According to GGA-PBEsol, orthorhombic Ag2Cu2Al (space group Immm) has an electronic density of states near the Fermi level (within about 0.2 eV) of 0.279 states/eV per atom.
According to GGA-PBEsol, RhCo (space group P-6m2) (+2.4% biaxial strain in the (10-10) plane, other dimensions held) has an electronic density of states near the Fermi level (within about 0.2 eV) of 1.137 states/eV per atom, an average Fermi velocity of 3.514 10⁵ m/s, a spin polarisation in the vicinity of the Fermi level of -20.49 %, a largest single-site spin moment (m_max) of 1.972 Bohr magnetons, a strain energy of 23.35 meV atom⁻¹ and an average in-plane stress (tensile positive) of 12.18 GPa.
According to HSE06@PBE, tetragonal PbZnO2 (space group P4mm) (-1.2% uniaxial strain along [110]) has a calculated E_gap of 2.82 eV.
At the GGA-PBE level, tetragonal HfSnSe4 (space group I4_1/a) (remark: doubtful) shows an electronic density of states near the Fermi level (within about 0.4 eV) of 0.267 states/eV per atom.